Computed values

WCu₂Ag (P4/mmm, no. 123) by r2SCAN+SOC -> ΔHf 0.28 eV/atom
YZnPO (R3̄m, no. 166) by rMS-RPBEl -> ΔHf -1.83 eV/atom